Calculated properties

According to r2SCAN, a Ga atom (bonded to 4 O; 3.98 Å from the defect) at interstitial H (charge -1; as H on metal; nearest metals Zn at 1.7 Å, In at 2.2 Å, In at 2.2 Å, Ga at 2.9 Å and In at 3.3 Å) in a-InGaZnO<sub>4</sub> at a low density of 4.75 g/cm³ (remark: such values missed their lab check; a learned potential made the glass; usually not the lowest form at this charge; includes a lasting rearrangement of the glass) has a ⁷¹Ga quadrupole coupling C_Q (eQV_zz/h) of 22.2 MHz and a η (EFG) of 0.48.